Calculated properties

Formula & Symmetry & Method & ΔH$_f$ [eV per atom] & measured \\
\hline
Cd$_2$OTe & I$\bar{4}$2d & r²SCAN & -0.79 & - \\
ZnMg$_3$O$_4$ & I4/mmm & r2SCAN+rVV10 & -2.69 & - \\
PuHo$_6$O$_{12}$ & R$\bar{3}$ & r²SCAN & -3.74 & - \\
Li$_6$Sb$_2$As & P$\bar{6}$2m & r²SCAN & -0.68 & - \\
TiHf$_4$C$_5$ & I4/m & r²SCAN & -1.03 & - \\
brannerite-type zinc metavanadate & - & r2SCAN+U & -2.20 & - \\
Cu$_2$Y$_3$Ge$_4$ & C2/m & r²SCAN & -0.77 & - \\
Rh$_4$Sc$_3$ & R$\bar{3}$ & r2SCAN+rVV10 & -0.92 & - \\
AlBiSeCl$_4$ & I$\bar{4}$ & r2SCAN+rVV10 & -1.41 & - \\
Y$_3$Sr$_2$Te$_6$ & C2/m & r2SCAN+rVV10 & -1.80 & - \\
MoHfN$_2$ & Pnma & HSE & -1.16 & - \\
In$_3$NiCa & Pnma & r²SCAN & -0.39 & - \\
Cr$_2$FeKO$_8$ & C2/m & r2SCAN+U & -1.80 & - \\
calcium gallate & P2$_1$/m & r²SCAN & -2.42 & - \\
rubidium pentafluoroantimonate & Cmcm & HSE & -2.69 & - \\
Y$_2$O$_4$ & C2/m & r2SCAN+rVV10 & -3.30 & - \\
CoSeI & Pmmn & r2SCAN+rVV10 & -0.24 & - \\
MgCa$_3$Se$_4$ & Cmmm & r2SCAN+rVV10 & -2.09 & - \\
1T-titanium diselenide & P$\bar{3}$m1 & r2SCAN+rVV10 & -1.30 & - \\
cadmium telluride & R3m & HSE & -0.59 & CdTe (F-43m): formation enthalpy = -92.5 kJ/mol (single crystal, 298 K) \\
B19 WIr & Pmma & r²SCAN & -0.30 & - \\
SnHgGeAsP & Pm & HSE & 0.00 & - \\
Lu$_2$SeS$_2$ & Immm & HSE06+D3 & -2.22 & - \\
tetraindium triselenide & Pnnm & r²SCAN & -0.57 & - \\
Ba$_{3}$ThSe$_{7}$ & No. 44 & r2SCAN+rVV10 & -1.92 & - \\
NbBa$_3$As$_3$O & Pnma & r2SCAN+rVV10 & -1.69 & - \\
Ru$_2$BiO$_6$ & P$\bar{3}$1m & r²SCAN & -1.17 & - \\
Zn$_3$MgSr$_3$ & Imm2 & r²SCAN & -0.15 & - \\
Tb3Ni6Ga2 & Im-3m & r²SCAN & -0.54 & - \\
PrInO3 & Pnma & r²SCAN & -2.75 & - \\
TiCa$_2$O$_4$ & P4$_1$22 & r²SCAN & -3.33 & - \\
In$_2$Zn$_3$F$_8$ & R$\bar{3}$m & r²SCAN & -2.32 & - \\